First-principles data

gas-phase reaction ScCp2(hmds) → ScCp2 + hmds, hmds: bis(trimethylsilyl)amido by a collision-limit estimate on ωB97M(2)//PBE0-D3(BJ) (remark: not checked against measurements) → log₁₀ of the upper-bound high-pressure-limit rate coefficient in s⁻¹ at 200 °C -25.2, log₁₀ of the upper-bound high-pressure-limit rate coefficient in s⁻¹ at 300 °C -17.0, log₁₀ of the upper-bound high-pressure-limit rate coefficient in s⁻¹ at 400 °C -11.2
gas-phase reaction BCl2(OtBu) → BCl(OtBu) + Cl by a collision-limit estimate on ωB97M(2)//PBE0-D3(BJ) (remark: not checked against measurements) → log₁₀ of the upper-bound high-pressure-limit rate coefficient in s⁻¹ at 200 °C -37.0, log₁₀ of the upper-bound high-pressure-limit rate coefficient in s⁻¹ at 300 °C -27.5, log₁₀ of the upper-bound high-pressure-limit rate coefficient in s⁻¹ at 400 °C -20.8